## Cu₂GaBS₄ (space group I4̄), vacant S site (VS)
r2SCAN with HSE06 band edges results
remark: further charges may be stable
transition level ε(2+/0) measured from the VBM: 0.42 eV
transition level ε(2+/0) measured down from the CBM: 2.66 eV
transition level ε(0/-) measured from the VBM: 1.84 eV
transition level ε(0/-) measured down from the CBM: 1.24 eV
transition level ε(-/2-) measured from the VBM: 2.21 eV
transition level ε(-/2-) measured down from the CBM: 0.87 eV

## SmPdP (space group P6₃/mmc), (101̄0) surface, outermost layer a half-occupied layer of Sm, subsurface PdP
DFT-r2SCAN results
workfunction: 2.30 eV

## CsCl-type ruthenium monosilicide (space group Pm3̄m), dilute As dopant
DFT-r2SCAN results
remark: it replaces Si; with a chemical potential of -1.3 eV for the replaced atom
enthalpy of solution from the pure element: 0.51 eV

## Ge₂SeS (space group P2₁/m), N incorporated on the S sublattice (NS), growth conditions giving the lowest defect formation energy
r2SCAN+rVV10 with HSE06 band edges results
remark: further charges may be stable
defect formation energy at the valence band maximum (q = +1): 2.33 eV
defect formation energy at the valence band maximum (q = 0): 2.32 eV
defect formation energy at the valence band maximum (q = -1): 2.57 eV